* ordered ScHf₂.₅Zr₂.₅ in No. 12: DFT (r2SCAN) interband imaginary permittivity ε″ at 3 eV 13, interband imaginary permittivity ε″ at 5 eV 7.3
* BaPtSn₂Ge in No. 107: DFT (r2SCAN) interband imaginary permittivity ε″ at 3 eV 15, interband imaginary permittivity ε″ at 5 eV 6.5
* Nb2RhPt in I4/mmm: DFT (r2SCAN) interband imaginary permittivity ε″ at 3 eV 18, interband imaginary permittivity ε″ at 5 eV 13
* Sc₂HfRu₂ in No. 65: DFT (r2SCAN) interband imaginary permittivity ε″ at 3 eV 14, interband imaginary permittivity ε″ at 5 eV 11